Calculated properties

* [Ta(C$_{6}$H$_{5}$O$_{7}$)(OH)$_{3}$]⁻(aq), distorted octahedral, singlet, ligand bound by 1 alcohol O and 2 carboxyl O, protonated at carboxyl O; ligand, in any protonation state: citrate: B3LYP-D4/C-PCM with no outer waters bond distance d(O–H) for the H with the most positive atomic charge 0.969 Å, ZPE 411.1 kJ/mol, number of atoms directly bonded to the tantalum atom 6
* [Co(C$_{6}$H$_{4}$O$_{2}$)(OH)(H$_{2}$O)]⁻(aq), distorted tetrahedral, quartet, ligand bound by 2 phenolic O; ligand, in any protonation state: catecholate: B3LYP-D4/C-PCM with no outer waters bond distance d(O–H) for the H with the most positive atomic charge 0.972 Å, ZPE 321.2 kJ/mol, number of atoms directly bonded to the cobalt atom 4
* [Ge(C$_{2}$H$_{3}$O$_{2}$)(OH)$_{5}$]2- in aqueous media, octahedral, singlet, ligand bound by 1 carboxyl O; ligand, in any protonation state: acetate: B3LYP-D4/C-PCM with no outer waters bond distance d(O–H) for the H with the most positive atomic charge 0.968 Å, ZPE 307.9 kJ/mol, number of atoms directly bonded to the germanium atom 6
* [RuF2(H2O)4] dissolved in water, geometry: octahedral, multiplicity: 1: B3LYP-D4/C-PCM with no outer waters bond distance d(O–H) for the H with the most positive atomic charge 0.972 Å, ZPE 271.2 kJ/mol, number of atoms directly bonded to the ruthenium atom 6